First-principles data

Within r²SCAN's bands fitted to HSE06's (with spin-orbit coupling), SnGeTe2 (Pmc21) is found to have a HSE06 band gap of the underlying bands, including spin–orbit coupling of 0.72 eV.

Within Boltzmann equation in r²SCAN, with Zn's mass set to 24.3, magnesium zinc sulfide (MgZnS2) (I-42d) (temperature: 300, mass of: Zn, mass: 24.3) is found to have a share of κ_lat due to interband phonon tunnelling at 300 K (r2SCAN, Boltzmann equation, mass substitution on one element) of 1.39 %, a 4-phonon to total scattering rate ratio τ_4ph⁻¹/τ_tot⁻¹ for heat-carrying modes with one element's mass rescaled (phonon BTE, r2SCAN, 300 K) of 12.6 %, a mean free path above which phonons carry half of the heat at 300 K (Boltzmann transport equation, r²SCAN, altered mass for one element) of 104.1 nm, a BTE-calculated LTC along the a axis at 300 K using r2SCAN with one element assigned a different mass of 30.92 W/m-K, a b-axis lattice thermal conductivity at 300 K (BTE, r2SCAN) with the atomic mass of one element changed of 30.92 W/m-K and a phonon thermal conductivity in the c direction at 300 K from the BTE with r2SCAN force constants and one element assigned a different mass of 31.96 W/m-K.

Within r²SCAN+rVV10, cobalt scandium oxide (CoSc3O6) (R-3) is found to have a calculated density of 4.42 g cm⁻³, a decomposition energy (negative if stable) of 23 meV atom⁻¹ and a cohesive energy (E_coh) of 6.73 eV/atom.

Within HSE06 hybrid DFT, Lu3BiMo2O12 (P2/c) (temperature: 300) is found to have a largest eigenvalue of the κ_l tensor at 300 K (HSE06 + BTE) of 2.65 W/m-K, an orientation-averaged phonon thermal conductivity at 300 K excluding phonon-isotope scattering (BTE with the HSE06 hybrid functional) of 2.50 W/m-K, a HSE06-BTE ratio of four-phonon to total scattering for heat-conducting modes at T = 300 K of 5.8 %, a thermal-conductivity-weighted median phonon mean free path at 300 K from HSE06 BTE calculations of 26.7 nm, a κ_ph(300 K) along a from HSE06 Boltzmann transport calculations of 2.56 W/m-K and a κ_lat along the b axis at 300 K from the phonon Boltzmann equation in HSE06 of 2.65 W/m-K.